According to r2SCAN + T-matrix, Sb_B in cubic BAs [F4̄3m, No. 216] (electrically neutral) (remark: not checked against measurements; rough, as its electronic state depends on the k-points; rough, as an atom is too loosely held to be harmonic) has a phonon-scattering resonance frequency f_res of 1.2 THz.
According to r2SCAN + T-matrix, Cl on P's site in zinc-blende AlP [F-43m] (charge +2) (remark: not checked against measurements; the defect's scattering is probably a little low; a weak resonance can come from the cell's size) has a phonon-scattering resonance frequency f_res of 2.5 THz.
According to r2SCAN + T-matrix, In_C in cubic C [Fd3̄m, No. 227] (charge state +1, 2 unpaired electrons) (remark: not checked against measurements; leaves out scattering by the defect's spin or reorientation; rough, as its spin state depends on the k-points) has a phonon-scattering resonance frequency f_res of 5.3 THz.
At the r2SCAN + T-matrix level, Cl_C in 3C-SiC (q = +1) (remark: not checked against measurements; the defect's scattering is probably a little low; a weak resonance can come from the cell's size) shows a phonon-scattering resonance frequency f_res of 5.5 THz.